First-principles data

MgCdCu3Si (space group P6_3mc) by PBEsol+D3(BJ) (remark: doubtful: it includes the strain energy of another functional's geometry) → mixing energy relative to Mg2Cu3Si and Cd2Cu3Si in the P63/mmc structure -18.12 meV atom⁻¹